Calculated properties

regular Si-Si bond with added H and F near the interface of SiO2 on Si0.75Ge0.25(001) strained to Si, 1.6 Å into the Si0.75Ge0.25 from interface 1
functional: HISS
remark: one site in one model; its depth differs with its charge; not checked against measurements
passivation energy relative to molecular H2 and F2, E_F at Si0.75Ge0.25 mid-gap, negative when exothermic: -4.03 eV
passivation reaction energy (negative if exothermic) from HF (Fermi level at mid-gap of Si0.75Ge0.25): -0.99 eV